DFT results

We ran SevenNet-0 (machine-learned potential) on Ni-site Co in Ca4Ni (R-3m) (1 in 7) and found that its substitutional energy is 0.91 eV.
When As-site Sn in In2Ga4As3Sb3 (P31m) (1 in 9) is calculated with DFT-r2SCAN, the substitutional energy is 1.35 eV.
We ran DFT-HSE06 on As-site Te (next to 1 Ga and 3 In) in In2GaAlAs4 (Pm) (1 in 16) and found that its substitutional energy is 0.94 eV.
We ran DFT-r2SCAN on Bi-site Er in dreyerite (bismuth vanadium tetraoxide) (1 in 6) (remark: doubtful: it includes the strain energy of another functional's geometry) and found that its substitutional energy is -6.13 eV.
We ran PET-OMat-S (machine-learned potential) on C substituting for N (site 1 of 5) in InAl5N5As (P3m1) (1 in 15) and found that its substitutional energy is 2.22 eV.
When Sn-site Sb in Ag6InSn (P-6m2) (1 in 6) is calculated with DFT-r2SCAN, the substitutional energy is 0.18 eV.
We ran PET-OMAD-S (machine-learned potential) on Rh-site Ru in Sr5RhAg2 (P-1) (1 in 4) and found that its substitutional energy is 1.83 eV.
We ran PET-MAD-S 1.6 (machine-learned potential) on Se-site Br (site 2 of 3) in a sheet of Hf2PtSe3Te3 (1 in 9) and found that its substitutional energy is -0.57 eV.